First-principles data

DFT (PBE) gives the (11-20) surface of Pb2SeTe [R-3m] (9.0 Å film) a mean NN distance of 2.939 Å, a slab thickness between the outermost nuclei of 7.155 Å and a minimum interatomic distance of 2.884 Å.

WC gives ordered AlTa0.5Nb0.5O4 [No. 8] (remark: doubtful: it includes the strain energy of another functional's geometry) a formation energy of -2.7 eV atom⁻¹.

WC gives the (110) surface of Mo2Cr [I4/mmm] (4.3 Å film) (remark: doubtful: it includes the strain energy of another functional's geometry) a surface energy of 2.9 J/m2.

DFT (LDA) gives the (110) surface plane of Fe-Co-Ni compound Fe2CoNi [No. 123] (8.1 Å thick) (remark: doubtful: it includes the strain energy of another functional's geometry) a surface energy of 2.5 J/m2.

PET-OMAD-S (machine-learned potential) predicts that Pb6Te2SSe3 [No. 8] has a formation energy of -0.4 eV atom⁻¹.

DFT (PBEsol) gives the (100) surface of Al5P3As2 [Imm2] (7.9 Å film) a CBM depth below vacuum of 4.4 eV.

DFT (LDA) gives the (110) surface plane of chalcopyrite copper gallium diselenide (5.9 Å thick) an ionisation energy of 5.5 eV.

DFT (r2SCAN) predicts that the point defect V_C^× in HfTi2CN2 [No. 156] (calculated in a cell of 24 atoms) has a mean outward NN displacement Δr around the defect of 0.065 Å and a largest atomic shift in the host crystal of 0.094 Å.